First-principles data

cubic Cu₃SbSe₄ (P4̄3m), substitutional arsenic impurity at the antimony site (As_Sb), 1 of 4 replaced | HSE06 | density of states within about 0.4 eV of the Fermi level: 0.158 states/eV per atom
hexagonal Zr₂RuGa₃ (P6₃/mmc) | GGA-PBEsol | lowest optical phonon at the zone centre (negative if imaginary): 85.50 cm⁻¹